DFT results

Q: What does r²SCAN give for F$_{6}$LiTlZr [P312]?
A: The lowest Γ-point phonon frequency excluding acoustic modes (imaginary reported as negative) is 49.16 cm^-1, the mean electronic dielectric constant ε$_{∞}$ is 2.297, the static refractive index n(0) averaged over directions is 1.516 and the extraordinary minus ordinary refractive index is 0.023.

Task: estimate the HSE result for AlNi [P2$_{1}$3].
Answer: lowest Γ-point phonon frequency excluding acoustic modes (imaginary reported as negative) 168.1 cm^-1

Q: What does GGA-PBEsol give for CuS$_{4}$W [P2/c]?
A: The lowest Γ-point phonon frequency excluding acoustic modes (imaginary reported as negative) is -76.05 cm^-1.

Task: estimate the r²SCAN result for Ag2GeTe2S [Cmc21] (at 3 GPa).
Answer: lowest Γ-point phonon frequency excluding acoustic modes (imaginary reported as negative) 18.19 cm^-1

Q: What does GGA-PBEsol give for B1 InN (biaxial ε$_{∥}$ = -1.6%, (110) plane)?
A: The lowest Γ-point phonon frequency excluding acoustic modes (imaginary reported as negative) is 274.4 cm^-1.

Task: estimate the GGA-PBEsol result for LiO [P4$_{2}$/mnm] (remark: doubtful: two programs disagree under PBEsol).
Answer: lowest Γ-point phonon frequency excluding acoustic modes (imaginary reported as negative) 115.5 cm^-1

Task: estimate the r²SCAN result for tau-MnAl [P4/mmm] (-2.4% biaxial strain in the (110) plane).
Answer: lowest Γ-point phonon frequency excluding acoustic modes (imaginary reported as negative) 275.3 cm^-1

Q: What does r²SCAN give for Ca$_{5}$SSe$_{4}$ [Immm]?
A: The lowest Γ-point phonon frequency excluding acoustic modes (imaginary reported as negative) is 82.91 cm^-1, the direction-averaged lattice contribution to the thermal conductivity at 300 K is 10.18 W/mK and the average lattice thermal conductivity of the isotopically pure crystal at 300 K is 10.72 W/mK.

Task: estimate the MACE-MPA-0 (machine-learned potential) result for C15 LaNi$_{2}$.
Answer: lowest Γ-point phonon frequency excluding acoustic modes (imaginary reported as negative) 89.90 cm^-1

Q: What does GGA-PBEsol give for CaS$_{2}$Sr [R$\bar{3}$m]?
A: The lowest Γ-point phonon frequency excluding acoustic modes (imaginary reported as negative) is 130.8 cm^-1, the mean electronic dielectric constant ε$_{∞}$ is 5.039, the phonon thermal conductivity perpendicular to the c-axis at 300 K is 9.385 W/mK, the static refractive index n(0) averaged over directions is 2.245 and the extraordinary minus ordinary refractive index is 0.004.

Task: estimate the rVV10 result for rhombohedral Bi$_{2}$Se$_{3}$ (+1.2% [11$\bar{2}$0] uniaxial strain).
Answer: lowest Γ-point phonon frequency excluding acoustic modes (imaginary reported as negative) 39.14 cm^-1

Q: What does MACE-MPA-0+D3(BJ) (machine-learned potential) give for BLi$_{2}$S$_{4}$Sc [I$\bar{4}$]?
A: The lowest Γ-point phonon frequency excluding acoustic modes (imaginary reported as negative) is 99.44 cm^-1.

Task: estimate the MACE-MPA-0 (machine-learned potential) result for CaPbSr$_{2}$Te$_{4}$ [P2/m] (+1.5% [001] uniaxial strain, lateral dimensions fixed).
Answer: lowest Γ-point phonon frequency excluding acoustic modes (imaginary reported as negative) 43.18 cm^-1

Task: estimate the r²SCAN result for AlGa$_{3}$P$_{2}$Sb$_{2}$ [P3m1].
Answer: lowest Γ-point phonon frequency excluding acoustic modes (imaginary reported as negative) 43.53 cm^-1

Task: estimate the r²SCAN+D3(BJ)-ATM result for post-perovskite CaO$_{3}$Sn (+2% [100] uniaxial strain).
Answer: lowest Γ-point phonon frequency excluding acoustic modes (imaginary reported as negative) 88.51 cm^-1, mean electronic dielectric constant ε$_{∞}$ 3.955 and static refractive index n(0) averaged over directions 1.989

Q: What does r²SCAN give for Al$_{4}$AsNP$_{2}$ [Pmm2] (+0.5% [001] uniaxial strain)?
A: The lowest Γ-point phonon frequency excluding acoustic modes (imaginary reported as negative) is 103.8 cm^-1.